Calculated properties

Calculations on a defect pair of tellurium substituting for arsenic and beryllium substituting for gallium (Te_As–Be_Ga) in CuAu-type InGaAs2 (ordered alloy, lowest-energy configuration for each charge state) with r2SCAN (remark: not checked against measurements) yield a V_rel (q = 0) of -0.1 Å3, a rate of change of formation energy with (001) in-plane biaxial tensile strain at charge 0 of 1 meV/%, a minimum strain derivative of the defect formation energy over orientations, uniaxial tension along [100] of the tetragonal cell, charge state 0 of -9 meV/% and a max ∂E_form/∂ε for uniaxial stress along tetragonal [100], tension positive, maximum taken over orientations, charge state q = 0 of 10 meV/%.

Calculations on N at a vacancy trap on the W sublattice of tetragonal WSi2 (tungsten disilicide) in I4/mmm, #139 (N coordinated by 4 Si) with r2SCAN (remark: rough, from a coarse k-mesh) yield a defect relaxation volume of 0.8 Å3.

With PBEsol, we obtain for an interstitial tin atom (Sn_i) in rutile germania (in the energetically most favorable arrangement on its migration route) (remark: not checked against measurements) a relaxation volume (charge state +4, electron reservoir at the VBM) of 31.5 Å3 and a charge-state +4 relaxation volume, Fermi level pinned to the conduction band edge of 64.4 Å3.

Calculations on hydrogen diffusing interstitially in tetragonal Ta4N5 in I4/m, #87 (H at the maximum of the energy profile for [001] diffusion, neighboring 1 N) with r2SCAN (remark: rough, from a coarse k-mesh) yield a defect relaxation volume of 5.2 Å3.

Calculations on bismuth substituting for silicon (Bi_Si) in orthorhombic Si2N2O (disilicon dinitride oxide) in Cmc2_1, #36 (lowest formation energy configuration for each q) with r2SCAN (remark: a doubtful state; not checked against measurements) yield a relaxation volume (charge state -1, electron reservoir at the VBM) of 19.6 Å3, a charge-state -1 relaxation volume, Fermi level pinned to the conduction band edge of 9.0 Å3, a strain derivative of the defect formation energy, dE_f/dε, for biaxial tension in the (001) plane, q = -1, EF at the VBM of -332 meV/% and a linear coefficient of E_f(ε) for uniaxial stress in the [100] direction, ε > 0 in tension, charge state -1, εF at the VBM of -209 meV/%.

Calculations on sulfur at a substitutional site (S_Ta) in bcc tantalum with PBEsol (remark: this method missed its lab check) yield a defect relaxation volume of -1.7 Å3, a lower bound over defect orientations of the formation energy change per unit tensile biaxial strain in the (110) plane of 14 meV/%, a (dE_f/dε_∥)_max over orientations, (110) biaxial strain, tension positive of 24 meV/%, a lowest slope of formation energy vs. tensile strain among defect orientations, uniaxial stress along [100] of -3 meV/% and a strain derivative of the defect formation energy for uniaxial stress along [100] (tensile strain positive), maximum over defect orientations of 10 meV/%.

With HSE06, we obtain for C on Al's site next to Ga on Al's site in alpha-Al2O3 in R-3c (in its lowest form at each charge) (remark: not checked against measurements) a relaxation volume (charge state +2, electron reservoir at the VBM) of 6.5 Å3 and a charge-state +2 relaxation volume, Fermi level pinned to the conduction band edge of 23.0 Å3.

Calculations on a defect pair of the gallium vacancy and zirconium substituting for gallium (V_Ga–Zr_Ga) in beta-gallium(III) oxide (lowest formation energy configuration for each q) with HSE06 (remark: not checked against measurements) yield a relaxation volume (charge state -2, electron reservoir at the VBM) of 9.8 Å3, a charge-state -2 relaxation volume, Fermi level pinned to the conduction band edge of -5.1 Å3, a strain derivative of the defect formation energy, dE_f/dε, for biaxial tension in the (001) plane, q = -2, EF at the VBM of -68 meV/% and a linear coefficient of E_f(ε) for uniaxial stress in the [100] direction, ε > 0 in tension, charge state -2, εF at the VBM of -86 meV/%.